DFT results

compound; symmetry; method; result
MgNi2AsO6; P1; r²SCAN+U; "Mg RMS displacement per axis at 0 K 0.049 Å; Ni RMS displacement per axis at 0 K 0.036 Å; As RMS displacement per axis at 0 K 0.031 Å; O RMS displacement per axis at 0 K 0.050 Å"
NbPt3; Pmmn; r2SCAN; "Nb RMS displacement per axis at 0 K 0.033 Å; Pt RMS displacement per axis at 0 K 0.029 Å"
MAB phase manganese aluminum boride; -; r2SCAN; "Mn RMS displacement per axis at 0 K 0.037 Å; Al RMS displacement per axis at 0 K 0.047 Å; B RMS displacement per axis at 0 K 0.054 Å"
Tl5Se2I; I4/mcm; r²SCAN+rVV10; "Tl RMS displacement per axis at 0 K 0.046 Å; Se RMS displacement per axis at 0 K 0.053 Å; I RMS displacement per axis at 0 K 0.050 Å"
Na2BaAl4Si4O16; Iba2; r2SCAN; "Na RMS displacement per axis at 0 K 0.068 Å; Ba RMS displacement per axis at 0 K 0.037 Å; Al RMS displacement per axis at 0 K 0.044 Å; Si RMS displacement per axis at 0 K 0.042 Å; O RMS displacement per axis at 0 K 0.059 Å"
monoclinic lanthanum vanadite; -; r²SCAN+U; "La RMS displacement per axis at 0 K 0.034 Å; V RMS displacement per axis at 0 K 0.036 Å; O RMS displacement per axis at 0 K 0.058 Å"
Sr3SeO6; P21/c; r2SCAN; "Sr RMS displacement per axis at 0 K 0.041 Å; Se RMS displacement per axis at 0 K 0.032 Å; O RMS displacement per axis at 0 K 0.061 Å"
LiGdSe2; R-3m; r2SCAN; "Li RMS displacement per axis at 0 K 0.122 Å; Gd RMS displacement per axis at 0 K 0.036 Å; Se RMS displacement per axis at 0 K 0.043 Å"
BaPdTeO6; P312; r2SCAN; "Ba RMS displacement per axis at 0 K 0.038 Å; Pd RMS displacement per axis at 0 K 0.031 Å; Te RMS displacement per axis at 0 K 0.030 Å; O RMS displacement per axis at 0 K 0.057 Å"
NbPtGa; F-43m; r2SCAN; "Nb RMS displacement per axis at 0 K 0.032 Å; Pt RMS displacement per axis at 0 K 0.027 Å; Ga RMS displacement per axis at 0 K 0.039 Å"
Na2HPO3·5H2O; Pmn21; r²SCAN+rVV10; "Na RMS displacement per axis at 0 K 0.072 Å; H RMS displacement per axis at 0 K 0.139 Å; P RMS displacement per axis at 0 K 0.051 Å; O RMS displacement per axis at 0 K 0.075 Å"
PtGe2; Pnnm; r2SCAN; "Pt RMS displacement per axis at 0 K 0.031 Å; Ge RMS displacement per axis at 0 K 0.040 Å"